Calculated properties

compound & symmetry & system & method & calculated energy band gap [eV] \\
\hline
intermetallic LaZrPd$_2$ & - & film with its surfaces parallel to the (110) planes, about 7 Å thick (on the ordered crystal's own axes), with Sc for the outermost La & r²SCAN & 0.00 \\
gallium orthovanadate & C2/m, No. 12 & - & HISS & 4.53 \\
WRu$_2$Si (tungsten ruthenium silicide) & - & film with its surfaces parallel to the (110) planes, about 8 Å thick (on the ordered crystal's own axes), with Fe for the outermost Ru & GGA-PBEsol & 0.00 \\
Ca$_3$YHf$_2$As$_6$ (calcium yttrium hafnium arsenide) & C2/m, No. 12 & - & HSE & 0.00 \\
cesium tetrahydroborate & - & film with its surfaces parallel to the (001) planes, about 14 Å thick (on the ordered crystal's own axes), with Cl for the outermost H & BLYP & 1.64 \\
PbTe$_3$ (lead telluride) & P4/nmm, No. 129 & (100) surface plane, 13.4 Å film & optPBE-vdW & 0.00 \\
CaO4Cl2 & Ccce & - & LDA & 2.61 \\
intermetallic TiPdZnAl(110) surface & F-43m, No. 216 & 8.7 Å film & optB86b-vdW & 0.00 \\